Q: What does rev-vdW-DF2//PBE0-D3(BJ) give for the gas-phase reaction CH2CCHC(CH2)OH → CH2CCCCH2 + H2O (remark: not checked against measurements)?
A: The molar reaction enthalpy at 298 K is 120.3 kJ/mol.

Task: estimate the ωB97M(2)//PBE0-D3(BJ) result for the gas-phase reaction SiCl4 + H2S → SiCl3(SH) + HCl (remark: not checked against measurements).
Answer: enthalpy change of the reaction at 298 K 32.1 kJ/mol

Q: What does ωB97M(2)//PBE0-D3(BJ) give for the gas-phase reaction HiPr-amd → CH3CH(CH3)NHC(CH3)N + CH3CHCH3 (HiPr-amd: N,N'-diisopropylacetamidine) (remark: not checked against measurements)?
A: The molar reaction enthalpy at 298 K is 331.1 kJ/mol.

Task: estimate the r2SCAN-D4//ωB97X-D3(BJ) result for the gas-phase oxygen transfer PtCl2(CO) + N2O → PtOCl2(CO) + N2 (remark: the same calculation in ωB97M-V missed its lab check on transition metals' reaction enthalpies; strong spin-orbit coupling is left out).
Answer: ΔH of reaction at 298 K -31.8 kJ/mol

Q: What does PBE0-D3(BJ)//ωB97X-D3(BJ) give for the gas-phase silylation TiI4 + Si2H6 → Ti(SiH3)I3 + SiH3I (remark: not checked against measurements)?
A: The ΔH of reaction at 298 K is 79.9 kJ/mol.

Q: What does rev-vdW-DF2//PBE0-D3(BJ) give for the gas-phase reaction CH2CCO → CH2C + CO (remark: not checked against measurements)?
A: The molar reaction enthalpy at 298 K is 232.4 kJ/mol.

Task: estimate the r2SCAN-D4//PBE0-D3(BJ) result for the gas-phase reaction As(OiPr)3 + NH3 → As(NH2)(OiPr)2 + iPrOH (remark: not checked against measurements).
Answer: enthalpy change of the reaction at 298 K 33.1 kJ/mol

Q: What does PW6B95-D3(BJ)//ωB97X-D3(BJ) give for the vapor-phase ligand metathesis of MoF₆ with Al(C₂H₅)₃ giving Mo(C₂H₅)F₅ and Al(C₂H₅)₂F (remark: not checked against measurements)?
A: The ΔH of reaction at 298 K is -107.5 kJ/mol.

Task: estimate the CCSD(T)//PBE0-D3(BJ) result for the gas-phase reaction TiBr4 + SiH4 → TiHBr3 + SiH3Br (remark: not checked against measurements).
Answer: enthalpy change of the reaction at 298 K 98.0 kJ/mol

Q: What does PW6B95-D3(BJ)//ωB97X-D3(BJ) give for the gas-phase insertion reaction of SiH₂ with SiH(CH₃)₃ giving CH₃SiH₂SiH(CH₃)CH₃?
A: The ΔH of reaction at 298 K is -223.2 kJ/mol.

Task: estimate the optB88-vdW//PBE0-D3(BJ) result for the gas-phase reaction CHCCCH → CHCCC + H.
Answer: molar reaction enthalpy at 298 K 525.1 kJ/mol

Task: estimate the CCSD(T)//PBE0-D3(BJ) result for the gas-phase reaction HfCl3(NEt2) → HfHCl3 + EtN=CHMe (remark: not checked against measurements).
Answer: enthalpy change of the reaction at 298 K 217.1 kJ/mol